First-principles data

With HISS, we obtain for H at an interstitial site in amorphous In-Ga-Zn oxide (In:Ga:Zn = 1:3:2 at. ratio) (site average, EF at the conduction-band edge, referenced to ½H₂) (remark: a learned potential made the glass; not checked against measurements) a formation energy in charge state +1 of 0.05 eV and a formation energy E_f of the -1 charge state (-1 state restricted to the hydride) of 0.56 eV. Calculations on N on O's site in amorphous InGaZnO4 of low density (5.24 g/cm³) (at an O site originally bonded to Ga at 1.84 Å, Ga at 1.84 Å, Zn at 2.04 Å, Fermi level at the conduction band minimum, against ½N2 and ½O2) with DFT-HSE06 (remark: a learned potential made the glass; not checked against measurements, and a related check on crystals missed; one site in one model) yield a formation energy in charge state +1 of 5.48 eV and a formation energy in charge state -1 of 3.93 eV.